Computed values

Compound, Symmetry, Case, Method, Remark, Result
diamond cubic Si, Fd-3m, "Pt on Si's site next to interstitial O, charge -1, spin 1/2, about Cs symmetry, nucleus: Si with 1 Pt at 2.29 Å and 3 Si at 2.32 to 2.40 Å, 2.29 Å from the atom with the most spin", DD-PBE0 on HSE06 geometries, "sensitive to the k-mesh; rough, as it's sensitive to the k-mesh; the isotropic part lacks core polarization", isotropic ²⁹Si hyperfine parameter A_iso 16.2 MHz; ²⁹Si dipolar hyperfine coupling T (A∥ = a_iso + 2T) -0.35 MHz
"silicon nitride wet-etch step in which water, aided by H₂SO₄, cleaves the Si-N bond of the model cluster Si(NHSiH₃)₂(OH)-NHSiH₃ in aqueous solution", -, "with 3 extra water molecules treated explicitly, 1 mol L⁻¹ preassembled etchant, via an associative pathway", ωB97M-V/SMD//B3LYP-D4, this method missed its lab check; ωB97M-V's Si-N barriers are far below those from measured etch rates, "contribution of the gas-phase electronic energy to Δ‡G at T = 25 °C -54.1 kJ/mol; continuum solvation term of the activation Gibbs energy ΔG‡ at 25 °C 19.5 kJ/mol; ZPE correction to the activation free energy at 25 °C 7.4 kJ/mol; ΔH_therm contribution to ΔG‡(25 °C) -1.5 kJ/mol; ΔG‡ − ΔH‡ at 25 °C (entropic term, −TΔS‡) 60.6 kJ/mol"
(101̄0)-oriented 180° domain wall in Ga₀.₈₁₅Sc₀.₁₈₅N with the wurtzite structure, -, "IDB*-type inversion domain wall (zigzag), one random occupation of a 216-site cell", PBEsol on r2SCAN+rVV10 geometries, not checked against measurements, domain wall energy 233 mJ/m²; mean energy barrier for one-step propagation of a planar domain wall 407 mJ/m²
"SnO₂:Zr (P42/mnm, 6.25% of the Sn sublattice, [Zr] = 1.7×10²¹ cm⁻³)", -, "periodic dopants in charge state q = 0, undoped lattice parameters from r2SCAN, w/o SOC", r²SCAN, not checked against measurements, "dopant-induced VB edge shift (host-core reference) -0.005 eV; spectral weight retained by the valence band edge 100 %; atom-projected weight of Zr at the valence band edge EV 0.0 %; ΔE_CBM (doped minus undoped, host cores aligned) 0.278 eV; retained spectral weight at the conduction band minimum (CBM) 90 %; atom-projected weight of Zr at the conduction band edge EC 0.9 %"
a-Al₂O₃ with a surface OH coverage of 7.2 per nm², -, "reaction C6H5S* + H2 → PhSH + H* at a full inhibitor layer of benzenethiol (bound by PhSH + OH* → C6H5S* + H2O; 2.7 per nm²), in-plane cell area 1.11 nm², pressure of the gas 10 Pa", transition-state theory on HSE06-D3(BJ)//r2SCAN+rVV10, r2SCAN+rVV10 missed its lab check on layers' densities and losses; a higher saddle may lie on the way; one patch of a glass that a learned potential made; the reference surface relaxed to a lower form; the slab has a lower form, log10 of the backward rate constant (s⁻¹) at 250 °C 8.6; log10 of the fraction of impinging molecules that react at 250 °C -16.0
monoclinic HfO2, P21/c, "Co on Hf's site, charge 0, spin 5/2, about C1 symmetry, nucleus: O with 1 Co at 1.85 Å and 2 Hf at 2.09 to 2.16 Å, 1.85 Å from the atom with the most spin", r2SCAN on HSE06 geometries, "a lower, rearranged state exists; in a test radical the isotropic part was over 25% off the all-electron value", "isotropic ¹⁷O hyperfine constant A_iso -21.0 MHz; axial component of the ¹⁷O hyperfine tensor, (A∥ − A_iso)/2 3.88 MHz"
aqueous [PbCl2(OH)]⁻, -, "trigonal pyramidal, singlet", ωB97M-V/SMD//B3LYP-D4 with no outer waters, -, q_IAO(Pb) 1.03 e; mean IAO partial charge on the Cl ligands -0.68 e; IAO partial charge of the OH ligand -0.68 e; intrinsic atomic orbital (IAO) charge of the most positive hydrogen 0.362 e
gallium(III) nitride, -, "phosphorus at the nitrogen position, uncharged", HSE, -, phosphorus–gallium distance for the 3 closest gallium neighbors 2.18 Å; stretching force constant between phosphorus and each of its 3 nearest gallium atoms 13.2 eV/Å²; P–Ga distance (4th nearest Ga atom) 2.21 Å; bond-stretching force constant k between P and its 4th closest Ga atom 11.8 eV/Å²
gas-phase dissociation PMe2(NCO) → PMe(NCO) + CH3, -, -, ωB97M-V//ωB97X-D3(BJ), not checked against measurements, bond dissociation energy at 0 K 3.07 eV
isolated neutral Ge–Zr diatomic system, -, "lowest electronic state found, relative to the separated-atom limit", scalar-relativistic ωB97M-V, not checked against measurements, interaction potential at an internuclear distance of 0.3 Å 8172.8 eV; interaction potential at an internuclear distance of 0.35 Å 5517.5 eV; interaction potential at an internuclear distance of 0.4 Å 3820.7 eV; interaction potential at an internuclear distance of 0.45 Å 2730.1 eV; interaction potential at an internuclear distance of 0.5 Å 2018.5 eV; interaction potential at an internuclear distance of 0.6 Å 1093.5 eV
amorphous Ga₂O₃ (a-Ga₂O₃), -, "O atom (bonded to 3 Ga at 1.81 to 2.04 Å), sample 2, generated by quenching, no defect introduced", HSE06 on r2SCAN geometries, such values missed their lab check; a learned potential made the glass, ¹⁷O C_Q 5.18 MHz
the gas-phase reaction Nb(OtBu)5 → Nb(OtBu)4 + OtBu, -, -, a collision-limit estimate on PBE0-D3(BJ), not checked against measurements, upper bound on log10(k∞/s⁻¹) at 200 °C -17.0; upper bound on log10(k∞/s⁻¹) at 300 °C -10.4; upper bound on log10(k∞/s⁻¹) at 400 °C -5.9